NbTiB₄ (Immm) was studied in PBE (remark: doubtful: it includes the strain energy of another functional's geometry), where its energy of mixing from TiB2 and NbB2 in the P6/mmm structure equals -14.53 meV/atom.